First-principles data

compound, symmetry, case, experimental value, theory, remark, result
HgAl2S4, P-42m, -, "HgAl2S4 (tetragonal, chalcopyrite type, I-4): density 4.08 g/cm³", DFT-PBE, -, mass per unit volume 3.908 g cm⁻³; average nearest-neighbor distance 2.331 angstrom; a 5.250 angstrom; lattice parameter c 5.902 angstrom; average Al-site bond length (4 nearest neighbors) 2.291 angstrom
orthorhombic Ga2AlAs3, Imm2, -, -, MACE-MPA-0 (machine-learned potential), -, cell volume per atom 23.5 A^3/atom
wurtzite ZnO, -, +1.5% biaxial (0001) strain at constant perpendicular cell length, unstrained ZnO (P63mc): band gap 3.2 eV (bulk), PBE+D3(BJ), -, calculated min. direct gap 0.724 eV
InAl2As3, C222, -0.8% uniaxial strain along [010], -, HSE06@PBE, -, calculated min. direct gap 1.841 eV
ZrTaNb2N4, R-3m, -, -, MACE-MPA-0 (machine-learned potential), without LO-TO splitting, highest optical phonon frequency at Γ 486 1/cm
trigonal InScYN3, P3m1, -, -, vdW-DF2, -, bulk modulus B 142 GPa
cubic SnNiCuPd, F-43m, -, -, DFT-PBE, -, cell volume per atom 14.8 A^3/atom
rhombohedral GaIn4P2As3, R3m, -, -, PET-MAD-S 1.6 (machine-learned potential), -, heat of formation -0.38 eV/atom
V2AlC MAX phase, P63/mmc, -, -, SCAN, -, DOS near E_F (about ±0.2 eV) 0.546 states/eV per atom
orthorhombic Ba8Sb2AsP, Amm2, -, -, AM05, -, heat of formation -0.91 eV/atom
B3 TiC, -, -, -, PET-OMAD-S (machine-learned potential), without LO-TO splitting, highest optical phonon frequency at Γ 570 1/cm
ScCuOSe, Pmm2, -, -, DFT-PBE, -, shear modulus (VRH average) 42.92 GPa; Hill-averaged Young's modulus 109.9 GPa; Voigt-Reuss-Hill Poisson ratio ν_VRH 0.280; polycrystalline longitudinal sound velocity 5.229 km s⁻¹; isotropic aggregate V_S 2.889 km s⁻¹
B5N4P, R3m, -, -, DFT-PBE, -, cell volume per atom 7.0 A^3/atom
orthorhombic SiS2, Ibam, "-2.25% uniaxial strain along [010], other dimensions held", -, PET-MAD-S 1.6+D3(BJ) (machine-learned potential), -, total energy per atom referenced to zero strain 0.656 meV atom⁻¹; uniaxial tensile stress (negative in compression) -0.371 GPa
CdI2-type FeBr2, P-3m1, uniaxially strained by -1% along [11-20], -, rev-vdW-DF2, -, strain averaged over the two transverse directions 0.250 %
tetragonal GeSnBr4, P4/nmm, -, -, rVV10, without LO-TO splitting, highest optical phonon frequency at Γ 275 1/cm